- Mo(110), with half a layer of O in threefold hollows (2×1), reaction Hf(NMe2)4 → C8H23HfN4* + H* (by C-H scission, with the H going to the surface's O; Hf(NMe2)4 = tetrakis(dimethylamido)hafnium), 1.12 nm² cell: r²SCAN+rVV10 (remark: crowded by its periodic images; other bonds change too) H-O distance at the transition state (a bond that the reaction forms) 1.20 Å, C-H distance at the transition state (a bond that the reaction breaks) 1.54 Å, lower bound on the transition state's imaginary frequency 1364 cm-1